compound	symmetry	system	method	result
KVF3	Pm-3m	on the lattice of KMgF3	MACE-MPA-0+D3(BJ) (machine-learned potential)	lowest optical phonon at the zone centre (negative if imaginary) 144.9 cm⁻¹
O4 Si1 Ti1	#65	-	DFT-r2SCAN	bulk modulus 271 GPa